Calculated properties

Within hybrid DFT (HSE06), SrIrNiB2 (space group I-4m2, No. 119) is found to have a density of states within about 0.2 eV of the Fermi level of 0.252 states/eV per atom.